formula & symmetry & system & method & remark & conduction-band effective mass [m_0] \\
\hline
rhombohedral ordered Cd0.5Zn0.5MnTe2 & R3m, no. 160 & -0.8% [11-20] uniaxial strain & PW91 & doubtful & 0.82 \\
monoclinic SnGeSiS6 & Cc, no. 9 & - & r2SCAN & - & 0.63 \\
monoclinic Sc4InGaN6 & C2/m, no. 12 & biaxial ε∥ = -1.5%, (001) plane & PBE & - & 0.52 \\
monoclinic PtBrCl & Cc, no. 9 & - & rev-vdW-DF2 & - & 0.58 \\
ordered WS1.5Se0.5 & - & two-dimensional structure, in-plane εxx = εyy = -1% & GFN1-xTB (tight binding) & doubtful & 0.47 \\
monoclinic ordered Sb2S1.5Se1.5 & P21/m, no. 11 & biaxial ε∥ = -0.5%, (001) plane & r²SCAN+D3(BJ) & - & 0.34 \\
ZrGeO4 & P-4m2 & - & PW91 & - & 0.25 \\
CsRbAgSbCl6 & F-43m & - & LDA & - & 0.34 \\